Computed values

With DFT-r2SCAN, we obtain for ZnZrO<sub>3</sub> (space group #148) a density of 5.83 g/cm³, an energy above competing phases of 126 meV/atom and a cohesive energy of 5.91 eV/atom.
Calculations on As<sub>2</sub>O<sub>3</sub> (space group #9) with DFT-r2SCAN yield a density of 3.86 g/cm³, an energy above competing phases of -113 meV/atom and a cohesive energy of 4.11 eV/atom. Measurements on As2O3 (arsenolite, Fd-3m) find a density of 3.86 g/cm³ (298 K). Measurements on As2O3 (arsenolite, Fd-3m) find a cohesive energy of 4.1007 eV per atom (0 K).
With DFT-r2SCAN, we obtain for a (20-1)-oriented surface of Ti<sub>3</sub>NiSi<sub>3</sub> (space group #12) (spin-restricted) a work function of 3.68 eV.
Calculations on Ba<sub>2</sub>IrO<sub>4</sub> (space group #5) with DFT-r2SCAN yield a shear modulus of 35 GPa and a Young's modulus of 93 GPa.
With DFT-r2SCAN, we obtain for Sr<sub>10</sub>Ni<sub>5</sub>O<sub>19</sub> (space group #12) an energy of formation of -2.25 eV per atom.
With DFT-r2SCAN, we obtain for Ag5Ga6O12 (space group I-4) (remark: the magnetic order is undecided) a largest atomic moment of 0.19 μB, a magnetisation of 0.04 T, a size of the spin polarisation at Fermi level of 77 % and a lead of parallel spins over the best other order of 1 meV per magnetic atom.
With HSE06+D3, we obtain for Cd<sub>5</sub>(SH)S<sub>4</sub>Cl (space group #31) a volume of 22.6 Å³ per atom.
With DFT-r2SCAN, we obtain for Zr<sub>4</sub>V<sub>4</sub>Ge<sub>3</sub>Si (space group #63) a largest atomic moment of 1.15 μB, a magnetisation of 0.00 T, a size of the spin polarisation at Fermi level of 0.00 % and a lead of parallel spins over the best other order of -36 meV per magnetic atom.
Calculations on MnRh<sub>2</sub>GaAl<sub>3</sub> (space group #160) with DFT-r2SCAN yield a shear modulus of 75 GPa and a Young's modulus of 193 GPa.
With DFT-r2SCAN, we obtain for CoAl<sub>7</sub>O<sub>12</sub> (space group #148) a bulk modulus of 258 GPa.
With DFT-r2SCAN, we obtain for BaAl4S7 (space group Pmn21) a density of 2.82 g/cm³, an energy above competing phases of -1 meV/atom and a cohesive energy of 4.62 eV/atom.
Calculations on CuMg24Zn4V3O32 (space group Immm) with r²SCAN+U yield an energy of formation of -2.70 eV per atom.